DFT results

formula  symmetry  theory  CBM effective mass [m_0]
MgZrCoIn  F-43m  DFT-r2SCAN  1.34